At the MS1 level, L12 FePd$_{3}$ (without spin polarization) shows a volume of 13.6 Å³ per atom. At the TASK level, WCuPb2O6 (space group Fm-3m, cubic) (lattice parameters set to Pb2MnWO6 values) shows a density of states within about 0.2 eV of the Fermi level of 0.216 states/eV per atom, a spin polarisation near the Fermi level of -100 % and a largest spin moment on one atom of 0.705 μB. According to HSEsol, TiRu$_{5}$Al$_{4}$ (space group P4/mmm) has a calculated band gap of 0.00 eV. According to r2SCAN-L, Mg$_{2}$CuInS$_{4}$ (space group I$\bar{4}$2m) has a formation energy of -1.10 eV per atom. At the PBEsol+DMFT level, Zr$_{3}$NiO (space group Cmcm) (uniaxial [100] strain of +1%) shows a largest lasting moment of a d shell in the paramagnet of 0.058 μB, a largest instantaneous moment of a d shell of 1.059 μB and a mass enhancement of the quasiparticles of 1.056. At the r2SCAN level, In$_{4}$SrAs$_{2}$ (space group R$\bar{3}$m) (cell parameters taken from Li$_{4}$SrAs$_{2}$) shows a calculated band gap of 0.00 eV. At the PET-OMat-S (machine-learned potential) level, Ba$_{5}$Mn$_{5}$O$_{13}$ (space group P4/m) shows a lowest optical phonon at the zone centre (negative if imaginary) of 81.24 cm⁻¹. At the r2SCAN level, IrCo4Ni3 (space group P3m1) shows a density of states within about 0.2 eV of the Fermi level of 0.953 states/eV per atom, a spin polarisation near the Fermi level of -60.48 %, a shear modulus (Hill average) of 107.2 GPa, a Young's modulus (Hill average) of 278.0 GPa, an elastic constant C11 of 406.7 GPa and an elastic constant C12 of 172.5 GPa. At the HSE06 level, Ga$_{2}$Al$_{2}$NSb$_{3}$ (space group P3m1) (remark: doubtful: it includes the strain energy of another functional's geometry) shows a formation energy of 0.01 eV per atom. At the LDA level, ordered NbSe$_{0.5}$S$_{0.5}$ (space group Fmm2) shows a density of states within about 0.4 eV of the Fermi level of 0.673 states/eV per atom. According to MGGAC, MgScPt$_{4}$Si$_{2}$ (space group Amm2) has a density of states within about 0.2 eV of the Fermi level of 0.290 states/eV per atom. At the MACE-MPA-0 (machine-learned potential) level, Ga$_{2}$AlB$_{2}$As$_{5}$ (space group Imm2) shows a lowest optical phonon at the zone centre (negative if imaginary) of 63.09 cm⁻¹. At the PBEsol level, Ta$_{2}$GaC (space group R$\bar{3}$m) shows a density of states within about 0.2 eV of the Fermi level of 0.450 states/eV per atom and a mean Fermi velocity of 5.140 10⁵ m/s. At the r2SCAN level, CoAlGe (space group Imma) shows a density of 6.051 g/cm³, a mean distance to the nearest neighbour of 2.398 Å, a lattice constant a of 5.627 Å, a lattice constant b of 11.28 Å and a lattice constant c of 5.483 Å. At the SevenNet-0 (machine-learned potential) level, CePtPO (space group P4/nmm) shows a shear modulus (Hill average) of 35.61 GPa, a Young's modulus (Hill average) of 96.70 GPa, an elastic constant C11 of 159.1 GPa, an elastic constant C12 of 89.39 GPa, an elastic constant C13 of 94.87 GPa and an elastic constant C33 of 144.7 GPa. At the rVV10 level, CO2 (space group Cmce) (at 2 GPa) shows a lowest optical phonon at the zone centre (negative if imaginary) of 74.21 cm⁻¹. According to PBEsol, ordered Hf$_{0.5}$Zr$_{0.5}$V$_{3}$Ge$_{2}$ (space group Amm2) (+2.4% (001) biaxial strain, out-of-plane dimension fixed) (remark: doubtful: the average over energy may be far from the value at the Fermi level itself, and can even change the other way) has a density of states within about 0.4 eV of the Fermi level of 0.637 states/eV per atom. At the r2SCAN level, Fe14AlSi (space group Cmmm) (remark: doubtful) shows a volume of 11.8 Å³ per atom. According to PBEsol+DMFT, FePd$_{4}$Ni$_{4}$ (space group C2/m) (under biaxial strain of -1% in the (100) plane) has a largest lasting moment of a d shell in the paramagnet of 2.870 μB and a largest instantaneous moment of a d shell of 3.002 μB. According to r2SCAN, Pb$_{4}$SnS$_{2}$Se$_{3}$ (space group R$\bar{3}$m) (under biaxial strain of +1% in the (0001) plane) has an energy relative to the unstrained cell of 1.289 meV/atom and a mean in-plane stress, positive in tension of 0.766 GPa. According to PET-OMat-S (machine-learned potential), ordered In$_{0.4}$Ga$_{0.6}$P$_{0.8}$Sb$_{0.2}$ (space group R3m) has a volume of 24.9 Å³ per atom. According to r2SCAN, ordered ZnTe$_{0.25}$S$_{0.25}$Se$_{0.5}$ (space group Cm) (uniaxial [010] strain of +2.4%) has a volume of 23.5 Å³ per atom. At the r2SCAN level, ordered HgSi$_{0.25}$Ge$_{0.75}$ (space group Pmm2) shows a density of states within about 0.2 eV of the Fermi level of 0.483 states/eV per atom. At the rSCAN level, Mn$_{3}$Ga (space group P6$_{3}$/mmc) (at 2 GPa) (remark: not the ground state) shows a density of states within about 0.2 eV of the Fermi level of 0.865 states/eV per atom, a spin polarisation near the Fermi level of -14.11 % and a largest spin moment on one atom of 1.962 μB. Experiment gives Mn3Ga (D0_22, I4/mmm) at ambient pressure an ordered moment of 3.29 μB (for Mn, 2b site, total magnitude, tilted 21 deg from c-axis, neutron diffraction). According to r2SCAN+D3(BJ), C$_{5}$H$_{13}$Cl$_{3}$N$_{2}$Mn (space group P2$_{1}$) has a volume of 10.9 Å³ per atom. According to r2SCAN, an atomically thin sheet of BiSb$_{3}$SeTe$_{5}$ (ΔL/L$_{0}$ = +4% along the in-plane direction orthogonal to a shortest lattice vector, other dimensions clamped) (remark: doubtful) has an electron affinity of 4.50 eV. At the HSE06 level, LaZr$_{2}$Ir$_{2}$ (space group I4/mmm) shows a density of states within about 0.2 eV of the Fermi level of 0.639 states/eV per atom. According to LDA, GeS$_{3}$ (space group P2$_{1}$/m) (cell parameters taken from GeSe$_{3}$) (remark: doubtful: the gap is so narrow that the bands may be crossed or inverted) has a calculated smallest direct gap of 0.490 eV. According to r2SCAN+rVV10, rocksalt gallium(III) nitride (space group Fm$\bar{3}$m) (under biaxial strain of -1.5% in the (110) plane) has a calculated band gap of 1.17 eV. Experimentally, unstrained GaN (P63mc) has a band gap of 3.4 eV (bulk). At the BEEF-vdW level, tungsten carbide (space group P4/nmm) shows a formation energy of 0.24 eV per atom. In the lab, WC (P-6m2) shows a formation enthalpy of -38.09 kJ/mol, or -0.1974 eV/atom (298 K). At the HSE06 level, CuHg$_{2}$InS$_{4}$ (space group Pmn2$_{1}$) shows a calculated band gap of 0.78 eV. At the HSE06 level, Sc$_{2}$SnSb (space group Cmcm) shows a formation energy of -0.90 eV per atom.